Simulation summary

## ZnAl2SiP4 (space group Pmc21)
r2SCAN+rVV10 results
static dielectric constant ε0: 10.3

## orthorhombic Ga3S4 (space group Pnnm, No. 58)
r2SCAN results
static dielectric constant ε0: 9.4

## cubic LiBiS2 (space group Fd-3m, No. 227)
r2SCAN results
static dielectric constant ε0: 132.0

## orthorhombic CsBaSb (space group Pnma, No. 62)
r2SCAN+rVV10 results
static dielectric constant ε0: 11.5

## orthorhombic Sc2UO5F2 (space group Cmmm, No. 65)
r2SCAN results
static dielectric constant ε0: 13.2

## RbB2F7 (space group P1)
r2SCAN+rVV10 results
static dielectric constant ε0: 4.6

## rhombohedral TlCN (space group R3m, No. 160)
r2SCAN results
static dielectric constant ε0: 28.1

## orthorhombic LiAu(OH)2 (space group Ibam, No. 72)
r2SCAN+D4 results
static dielectric constant ε0: 6.3

## rhombohedral FrLaO2 (space group R-3m, No. 166)
r2SCAN results
static dielectric constant ε0: 25.1

## orthorhombic RbNbWO6 (space group P2_12_12_1, No. 19)
r2SCAN results
static dielectric constant ε0: 7.6

## NaPO3NH3 (space group P63)
r2SCAN results
static dielectric constant ε0: 5.2

## LuAsO4 (space group I41/amd)
r2SCAN results
static dielectric constant ε0: 9.5

## orthorhombic lead chloroiodide (space group Pnma, No. 62)
r2SCAN+rVV10 results
static dielectric constant ε0: 68.8

## molybdomenite (lead(II) selenite)
r2SCAN+rVV10 results
static dielectric constant ε0: 28.9

## monoclinic CuAl2Ge2As5 (space group C2, No. 5)
r2SCAN+rVV10 results
static dielectric constant ε0: 15.1

## LiCuMgS2 (space group P3m1)
r2SCAN results
static dielectric constant ε0: 14.3